PdBaH2 (I4/mcm, #140) by PBEsol → E_f -0.56 eV per atom
CdYGe (I4/mmm, #139) by phonons alone in r²SCAN, at 300 K → electron λ_mfp (300 K, r2SCAN) 14.2 nm
LiH (P6_3/mmc, #194) by HSE06 → calculated energy gap 2.72 eV
β-SnF2 by r²SCAN with independent particles and HSE06's gap, at long wavelengths → independent-particle birefringence Δn in the long-wavelength limit 0.036, long-wavelength refractive index (IPA) 1.81